Calculated properties

We ran r²SCAN+rVV10 on one CH4 molecule in organosilicate glass (SiCOH) with one methyl group to each Si (modelled as Si22C22O33H66) (at one cell's lowest site, centred 2.48 Å from the nearest atom of the undisturbed glass, closest contact H to H 2.23 Å, at rest) (remark: the glass is a bond-switching model) and found that its maximum guest harmonic frequency in the frozen-host approximation is 3150 cm^-1, its harmonic vibrational frequency of the guest's 2nd highest mode with the glass atoms frozen is 3140 cm^-1, its guest harm. vib. freq. (3rd highest, glass fixed) is 3130 cm^-1, its 4th highest harmonic frequency of the guest (host atoms fixed) is 3010 cm^-1, its 5th highest harmonic frequency of the guest (host atoms fixed) is 1550 cm^-1 and its 6th highest harmonic frequency of the guest (host atoms fixed) is 1540 cm^-1.

When a vacancy on the Al sublattice in Al₃Nb (I4/mmm) (Wyckoff position 2b (Al), D0_22 phase) is calculated with r²SCAN + defect scattering theory (remark: not checked against measurements; only the initial slope, as a whole at.% may add far less; may not be converged with the cell's size), the average residual resistivity per at.% over crystal directions, dilute limit is 163 μΩ cm per at.%, the dilute-limit defect resistivity per at.% for current along a is 151 μΩ cm per at.% and the Δρ0,c per at.% in the dilute limit is 188 μΩ cm per at.%.

When the reaction SiH2Cl2* → SiHCl2* + H* on Rh(111) is calculated with harmonic transition-state theory on RPBE//rev-vdW-DF2 (remark: it probably has a faster way to split; no saddle was found on the path; a reactant or product has no intact minimum), the log10 of the site-normalized backward rate constant in s⁻¹ at unit coverages, 300 °C is 2.8.

We ran r²SCAN-D4//ωB97X-D3(BJ) on gaseous TiBr2 (name: titanium dibromide) and found that its vertical ionization energy is 8.15 eV.

When a surface N atom (bonded to 2 H, and to Mo of the adsorbate; donating 2 H bonds to N; 1.0 Å above the adsorbate-free surface's top heavy atom) beside reacted MoF6 (split into F5H2MoN (with NH2 from the slab, with no bond to the surface) and F (on Si)) on β-Si₃N₄(0001) surface with 6.0 NH₂ and 6.0 NH groups per nm² (coverage = 0.67/nm2) is calculated with HSE06 ΔSCF on r²SCAN+rVV10 geometries (remark: its lab check passed, but had no case like this; other products may be lower; less sure, as electrons probably drifted into a level that the hole pulls down), the N 1s core-level binding energy (CLBE, from the surface's pre-adsorption vacuum level, aligned to one measured peak) is 402.23 eV and the N 1s core-level shift with respect to the substrate line is 1.80 eV.

We ran PBE0-D3(BJ)//ωB97X-D3(BJ) on ion-pair production in the gas phase (e + CoCl(CO) → Co(CO)⁺ + Cl⁻ + e) (remark: not checked against measurements) and found that its thermochemical reaction threshold ΔE(0 K) is 8.01 eV.

We ran DD-r²SCAN on the vacancy–La complex (V_O–La_Hf) in monoclinic HfO₂ (O site, CN = 3 (Hf), d_avg = 2.08 Å, M = 1 μB (q = 0), 0 μB (q = -1)) (remark: such values missed their lab check) and found that its Eem for electron capture at q = 0 (vertical, if radiative) is 0.53 eV and its vertical electron photoionization energy of the defect in charge state -1 is 2.44 eV.

We ran r2SCAN on an O atom (bonded to 3 In and 2 Zn; to 2 In and 2 Zn without the defect; 3.31 Å from the defect) at interstitial H (charge -1; as H on metal; nearest metals Zn at 1.6 Å, Zn at 1.9 Å, In at 2.9 Å, Zn at 3.0 Å and Zn at 3.0 Å) in amorphous indium-zinc oxide (1:3 In:Zn) (remark: such values missed their lab check; a learned potential made the glass; usually not the lowest form at this charge) and found that its nuclear quadrupole coupling constant C_Q of ¹⁷O is -2.21 MHz and its EFG asymmetry parameter η is 0.38.